1. cubic CuZn (Pm-3m, cubic), 1/2[1-11](110) slip: r2SCAN meta-GGA (remark: not checked against measurements) γus (normal relaxation only) 447 mJ/m², fractional slip displacement at the energy maximum, relaxed only along the plane normal 0.52, ideal shear strength (atoms relaxed only normal to the slip plane) 5.58 GPa, GSFE at full slip (normal relaxation only) 105 mJ/m²
2. hexagonal AsGa (P6₃mc, hexagonal), 1/3[-1-123](11-22) slip, cut between adjacent atomic planes with a spacing of 1.28 Å: LDA on r²SCAN geometries (remark: not checked against measurements) unstable SFE with both in-plane and out-of-plane relaxation 1698 mJ/m²
3. hexagonal Ti (P6₃/mmc, hexagonal), 1/3[1-100](0001) slip, εzz = −3% (z ∥ plane normal), enthalpy at the corresponding fixed σzz: RPBE on r²SCAN geometries (remark: not checked against measurements) γus (normal relaxation only) 453 mJ/m², GSFE at full slip (normal relaxation only) 341 mJ/m²
4. cubic SZn (F-43m, cubic), 1/2[1-10](111) slip, cut between bilayers, i.e. shuffle set: PBEsol on r²SCAN geometries (remark: not checked against measurements) unstable SFE with both in-plane and out-of-plane relaxation 817 mJ/m²
5. cubic CdTe (F-43m, cubic), 1/6[11-2](111) slip, cut through the narrowly spaced double layer, i.e. the glide set: HSE06 on r²SCAN geometries (remark: not checked against measurements) γus (normal relaxation only) 492 mJ/m², GSFE at full slip (normal relaxation only) 10.9 mJ/m²
6. hexagonal Zr (P6₃/mmc, hexagonal), 1/3[-12-10](10-10) slip, 3% out-of-plane tensile strain, with work against the resulting constant stress counted in the energy: LDA on r²SCAN geometries (remark: not checked against measurements) γus (normal relaxation only) 111 mJ/m²
7. AlP (F-43m), slip by 1/2[1-10] on (111), in the glide set: r2SCAN meta-GGA (remark: not checked against measurements) unstable SFE with both in-plane and out-of-plane relaxation 1472 mJ/m², fraction of the full slip at which the generalized stacking fault energy peaks, also relaxed laterally 0.25
8. cubic AsIn (F-43m, cubic), 1/6[11-2](111) slip, glide set, p = 2×10²⁰ cm⁻³: PBEsol on r²SCAN geometries (remark: not checked against measurements) γus (normal relaxation only) 979 mJ/m², GSFE at full slip (normal relaxation only) 30.8 mJ/m²
9. cubic GaP (F-43m, cubic), 1/2[1-10](110) slip: HSE06 on r²SCAN geometries (remark: not checked against measurements) γus (normal relaxation only) 1918 mJ/m²
10. hexagonal AuSn (P6₃/mmc, hexagonal), 1/3[2-1-10](01-12) slip, cut between adjacent atomic planes with a spacing of 1.50 Å: LDA on r²SCAN geometries (remark: not checked against measurements) γus (normal relaxation only) 722 mJ/m²
11. cubic AlIr (Pm-3m, cubic), 1/2[1-11](110) slip: RPBE on r²SCAN geometries (remark: not checked against measurements; the energy rises all the way to the end) γus (normal relaxation only) 1231 mJ/m²
12. ZnO (P63mc), slip by 1/3[1-100] on (0001), in the glide set, under 3% tensile strain along the plane's normal, counting the work against that constant stress: r2SCAN meta-GGA (remark: not checked against measurements) γus (normal relaxation only) 862 mJ/m², fractional slip displacement at the energy maximum, relaxed only along the plane normal 0.5, ideal shear strength (atoms relaxed only normal to the slip plane) 15.12 GPa, GSFE at full slip (normal relaxation only) 55.0 mJ/m²
13. MoSi2 (I4/mmm), slip by [100] on (011), between atomic planes 0.98 Å apart: r2SCAN meta-GGA (remark: not checked against measurements) γus (normal relaxation only) 2024 mJ/m², fractional slip displacement at the energy maximum, relaxed only along the plane normal 0.5, ideal shear strength (atoms relaxed only normal to the slip plane) 21.91 GPa
14. cubic SeZn (F-43m, cubic), 1/2[1-10](110) slip: r2SCAN meta-GGA (remark: not checked against measurements) γus (normal relaxation only) 993 mJ/m², fractional slip displacement at the energy maximum, relaxed only along the plane normal 0.5, ideal shear strength (atoms relaxed only normal to the slip plane) 8.75 GPa
15. cubic W (Im-3m, cubic), slip on (110) with slip vector [001]: PBEsol on r²SCAN geometries (remark: not checked against measurements) γus (normal relaxation only) 3465 mJ/m²
16. Cu3Au (Pm-3m), slip by 1/2[1-10] on (111), between atomic planes 2.16 Å apart: r2SCAN meta-GGA (remark: not checked against measurements) γus (normal relaxation only) 520 mJ/m², fractional slip displacement at the energy maximum, relaxed only along the plane normal 0.53, ideal shear strength (atoms relaxed only normal to the slip plane) 5.99 GPa, GSFE at full slip (normal relaxation only) 138 mJ/m²
17. Os (P63/mmc), slip by 1/3[-12-10] on (10-11): PBEsol on r²SCAN geometries (remark: not checked against measurements) unstable SFE with both in-plane and out-of-plane relaxation 2024 mJ/m²
18. hexagonal GaN (P6₃mc, hexagonal), 1/3[-12-10](10-10) slip, interplanar spacing at the slip plane 1.82 Å, 2% biaxial tensile strain in the slip plane: LDA on r²SCAN geometries (remark: not checked against measurements) unstable SFE with both in-plane and out-of-plane relaxation 2611 mJ/m²
19. cubic AlSb (F-43m, cubic), 1/6[11-2](111) slip, glide set, n-type, free carriers 10×10²⁰ /cm³: PBEsol on r²SCAN geometries (remark: not checked against measurements) γus (normal relaxation only) 1065 mJ/m², GSFE at full slip (normal relaxation only) 14.8 mJ/m²
20. hexagonal Zn (P6₃/mmc, hexagonal), 1/3[-12-10](10-10) slip: LDA on r²SCAN geometries (remark: not checked against measurements) γus (normal relaxation only) 688 mJ/m²
21. orthorhombic HfSi₂ (Cmcm, orthorhombic), slip on (010) with slip vector [001], interplanar spacing at the slip plane 1.55 Å, lattice parameters c < a < b: PBEsol on r²SCAN geometries (remark: not checked against measurements) γus (normal relaxation only) 2220 mJ/m²
22. Al (Fm-3m), slip by 1/2[110] on (001): r2SCAN meta-GGA (remark: not checked against measurements) γus (normal relaxation only) 480 mJ/m², fractional slip displacement at the energy maximum, relaxed only along the plane normal 0.5, ideal shear strength (atoms relaxed only normal to the slip plane) 6.14 GPa
23. hexagonal CdS (P6₃mc, hexagonal), 1/3[-12-10](10-10) slip, cut between adjacent atomic planes with a spacing of 2.40 Å: r2SCAN meta-GGA (remark: not checked against measurements) unstable SFE with both in-plane and out-of-plane relaxation 552 mJ/m², fraction of the full slip at which the generalized stacking fault energy peaks, also relaxed laterally 0.5
24. Ti2AlC (P63/mmc), slip by 1/3[2-1-10] on (01-10), between atomic planes 0.88 Å apart: RPBE on r²SCAN geometries (remark: not checked against measurements) γus (normal relaxation only) 2582 mJ/m²
25. hexagonal CdSe (P6₃mc, hexagonal), slip on (10-10) with slip vector [0001], cut between adjacent atomic planes with a spacing of 2.51 Å: HSE06 on r²SCAN geometries (remark: not checked against measurements; a relaxation didn't converge; the crystal came apart on this path, so it's no barrier to slip) γus (normal relaxation only) 914 mJ/m²
26. cubic GaSb (F-43m, cubic), 1/2[1-10](111) slip, on the shuffle plane, slip plane stretched equibiaxially by 2%: PBEsol on r²SCAN geometries (remark: not checked against measurements) unstable SFE with both in-plane and out-of-plane relaxation 823 mJ/m²
27. cubic Mo (Im-3m, cubic), 1/2[11-1](112) slip: RPBE on r²SCAN geometries (remark: not checked against measurements) γus (normal relaxation only) 1405 mJ/m²
28. hexagonal Cd (P6₃/mmc, hexagonal), 1/3[-12-10](10-10) slip: PBEsol on r²SCAN geometries (remark: not checked against measurements) γus (normal relaxation only) 387 mJ/m²
29. GeO2 (P42/mnm), slip by [110] on (001), between atomic planes 1.44 Å apart: HSE06 on r²SCAN geometries (remark: not checked against measurements; a relaxation didn't converge; the crystal came apart on this path, so it's no barrier to slip) γus (normal relaxation only) 5376 mJ/m²
30. Ge (Fd-3m), slip by 1/6[11-2] on (111), in the glide set, beside an intrinsic fault, as in twinning: PBEsol on r²SCAN geometries (remark: not checked against measurements) unstable stacking fault energy γ_usf relative to the perfect crystal, relaxed only along the fault normal 1509 mJ/m², GSFE at full slip relative to the perfect crystal, out-of-plane relaxation only 63.7 mJ/m²
31. BN (P63mc), slip by 1/3[-12-10] on (10-10), between atomic planes 0.73 Å apart, between its closer planes: LDA on r²SCAN geometries (remark: not checked against measurements) unstable SFE with both in-plane and out-of-plane relaxation 3600 mJ/m²
32. tetragonal AlTi (P4/mmm, tetragonal), 1/2[10-1](111) slip: RPBE on r²SCAN geometries (remark: not checked against measurements) γus (normal relaxation only) 859 mJ/m², GSFE at full slip (normal relaxation only) 662 mJ/m²